First-principles data

formula, symmetry, system, theory, remark, result
Nb4Ru5Ir, P-1, "(100) surface, 8.9 Å film", r2SCAN-L, doubtful: it includes the strain energy of another functional's geometry, surface energy per unit area 2.31 J m⁻²
cubic Ti₆PdIn, Pm3̄, "Co incorporated on the Pd sublattice, on 1 of 4 sublattice sites", r2SCAN+rVV10, -, electronic density of states near the Fermi level (within about 0.4 eV) 1.191 states/eV per atom